Calculations on In2Al3P2As3 [Imm2] with TASK yield a calculated E_gap of 2.02 eV.
Calculations on In5Ga2AsSb6 [Cm] with r²SCAN yield an a of 7.808 Å, a lattice parameter b of 4.508 Å and a lattice parameter c of 25.93 Å.
With r²SCAN+SOC, we obtain for IrScY [No. 62] a V/N of 21.9 A^3/atom.
With SCAN+rVV10, we obtain for the (010) face of Cu2GeHgSTe3 [No. 8] (12.7 Å thick) a conduction band minimum below the vacuum level of 4.96 eV.